Computed values

[r2SCAN] Ta₄N₃ (I4/mmm), interstitial C, p(CH₄) = p(H₂) = 1 bar, assuming no compound formation (remark: not checked against measurements): log₁₀ solubility of C (C/host atomic ratio) at 100 °C = -3.2